First-principles data

[PBEsol] Ti(0001)-supported Rh2 cluster, lowest-energy geometry found, no chemical reaction with the support (remark: the same calculation in r2SCAN+rVV10 missed its lab check; includes a change of the slab's own moment; the program warned about an electronic state; the slab's magnetism may be an artefact): E_b/n relative to isolated adatoms (positive = attractive) = -0.06 eV, reaction energy for cluster(N) → cluster(N−1) + isolated adatom, all adsorbed = -0.11 eV, energy per atom relative to the bulk metal = -0.93 eV, average binding energy per atom of the supported cluster, free-atom reference (positive = bound) = 7.60 eV
[LAK on r²SCAN geometries] am-InGaZnO₄, Ga atom (with a share of the trapped electrons; neighbours O at 1.86, 1.89 and 1.96 Å; nearest metal In at 2.74 Å; 2.82 Å from the defect) at interstitial H (charge -1; as a hydroxyl; nearest metals Ga at 2.5 Å, Ga at 2.7 Å, In at 2.7 Å, Zn at 2.7 Å and Ga at 2.8 Å) (remark: such values missed their lab check; a learned potential made the glass; it may ionize in a larger cell; metals trap two of the electrons, and in HSE06 such forms are almost never as stable as charge +1; includes a lasting rearrangement of the glass): ⁷¹Ga C_Q = -18.7 MHz, asymmetry parameter of the nuclear quadrupole interaction = 0.72
[r²SCAN+rVV10] hydroxylated monoclinic ZrO2(-111), with 4.5 bridging OH per nm², carrying the product of O-H* + MoO2Cl2 → O-MoO2Cl* + HCl, reaction MoO2Cl* + H2 → MoHOCl(OH)*, surface cell area 1.33 nm² (remark: the precursor's own reaction is doubtful): Bader charge of the reacting Mo atom at the transition state = 2.61 e, Bader charge of the reacting O atom at the transition state = -1.10 e
[r²SCAN] quartz (SiO₂) [P3₂21], (N(O) + Ge(Si)) complex, charge +1, C1 symmetry, atom: the defect's N, with 1 Si and 1 Ge as neighbours: angle at the nitrogen atom between its bonds to Si and Ge = 152 °
[B3LYP-D4/C-PCM] the aqueous cleavage of the Si-O bond of SiF3-OSiH3 (a cluster model of SiO2) by water, 3 further explicit waters, in pure water, associative path (remark: this method missed its lab check): rise in G at 25 °C evaluated between the same two points as the ωB97M-V barrier = 31.4 kJ mol⁻¹
[DD-r²SCAN] baddeleyite-type HfO₂, Ru(Hf), most stable geometry for each charge state (remark: the supercell may bias an open shell's anisotropy; not checked against measurements): lowest of the three principal elastic dipole components, charge +1, Fermi level pinned to the VBM (positive = lattice dilation) = -13.7 eV, intermediate principal value of the force dipole tensor (elastic dipole, positive for dilation of the crystal) in the +1 charge state, E_F at the valence band top = -3.5 eV, P_1 in the +1 charge state for E_F = E_v (elastic dipole principal values ordered P_1 ≥ P_2 ≥ P_3, positive for dilatation of the crystal) = 3.3 eV
[HSE06] Sn replacing one P atom in isolated phosphorene (remark: such sites, shapes and spins missed their lab check): M_tot (spin only, q = -1) = 0.0 μ_B, distance from Sn to the nearest P atom, charge state q = -1 = 2.60 Å, Bader charge of Sn for the defect in charge state -1 = 0.70 e
[LAK on r²SCAN geometries] a-InGaZnO (In:Ga:Zn = 1:1:4), O atom (bonded to 1 Ga and 2 Zn at 1.83 to 1.99 Å), quenched structure 4, no defects (remark: such values missed their lab check; a learned potential made the glass): ¹⁷O quadrupolar coupling constant C_Q = 5.13 MHz
[optB88-vdW//r²SCAN+rVV10] bare Mo(110) slab, TaCl5 adsorbed on a full inhibitor layer of butanethiol (bound by BuSH → C4H9S* + ½ H2; 5.9 per nm²), less one molecule per cell,, surface cell area 1.54 nm² (remark: not checked against measurements; its electronic state is in doubt; the adsorbed precursor is ionized, so this holds only at about one per cell): energy change on adsorption of the intact molecule (negative if bound) = -0.84 eV
[HSE06] Si(001)–SiO₂ interface model 2, O atom (bonded to 2 Si at 1.62 to 1.73 Å with an angle of 126°; 2.3 Å from the defect's centre; 0.4 Å into the Si from the interface) at interstitial H (charge -1; 2.5 Å into the Si from the interface) in a stack (remark: one small model of the interface): oxygen partial atomic charge (IAO scheme, ground state) = -0.93 e
[transition-state theory on r²SCAN+rVV10] (110) NiAl with 1.1 Br nm⁻² on its terrace, etch step *Al + *Br → AlBr(g) (the Al is an adatom, and takes Br from the terrace), 0.92 nm² supercell (remark: not checked against measurements; a higher saddle may lie on the way; the products lie above the transition state): log10 of the rate constant of the barrier-crossing step at 25 °C, with k in s⁻¹ = 9.9, log10 of the rate constant of the barrier-crossing step at 250 °C, with k in s⁻¹ = 10.9, log10 of the rate constant of the barrier-crossing step at 600 °C, with k in s⁻¹ = 11.5
[r²SCAN-D4//PBE0-D3(BJ)] gas-phase reaction V(NHtBu)4 → V(NH2)(NHtBu)3 + Me2C=CH2 (remark: not checked against measurements): single-step barrier height in enthalpy at 298 K = 265.8 kJ mol⁻¹